With DFT-HSE06, we obtain for C on O's site in bixbyite In2O3 in Ia-3 (charge +3, spin 1/2, about C1 symmetry, nucleus: In with 5 O at 2.11 to 2.18 Å, 3.32 Å from the atom with the most spin) (remark: this charge is never the stable one; the isotropic part lacks core polarization) a smallest-magnitude principal value of the ¹¹⁵In hyperfine tensor of 887 MHz, an intermediate-magnitude principal value of the ¹¹⁵In hyperfine tensor of 891 MHz and a ¹¹⁵In hyperfine A-tensor eigenvalue with the largest absolute value of 996 MHz.

With DFT-HSE06, we obtain for In on Ga's site next to Zn on Ga's site in β-Ga2O3 in C2/m (charge 0, spin 1/2, on the Ga site with 4 O at a mean 1.84 Å and the Ga site with 6 O at a mean 2.00 Å, about Cs symmetry, nucleus: In with 6 O at 2.07 to 2.20 Å, part of the defect, 3.7 Å from the atom with the most spin) (remark: the isotropic part lacks core polarization) a smallest-magnitude principal value of the ¹¹⁵In hyperfine tensor of -5.66 MHz, an intermediate-magnitude principal value of the ¹¹⁵In hyperfine tensor of -6.07 MHz and a ¹¹⁵In hyperfine A-tensor eigenvalue with the largest absolute value of -6.60 MHz.